Nb-Ag compound Nb5Ag (Cmmm) by PBEsol → elastic Debye temperature 332.2 K
Ca3MnCuO5 (Imm2) by HSE06 → density of states within about 0.4 eV of the Fermi level 0.052 states/eV per atom, spin polarisation near the Fermi level -96.05 %, largest spin moment on one atom 2.996 μB, energy of mixing from Ca3Cu2O5 and Ca3Mn2O5 in the Immm structure -58.08 meV/atom